Computed values

With r2SCAN+rVV10, we obtain for BaBiPo2Te [P2_1/m] (nonmagnetic calculation) a theoretical electronic band gap of 0.00 eV.